Computed values

We ran r2SCAN+rVV10 on Cs3Rb3CdI8 (R-3m) and found that its ΔE_hull is 57 meV/atom, its energy of cohesion is 2.69 eV atom⁻¹, its ρ_calc is 3.69 g/cm3 and its ΔEf with SOC is -1.488 eV atom⁻¹.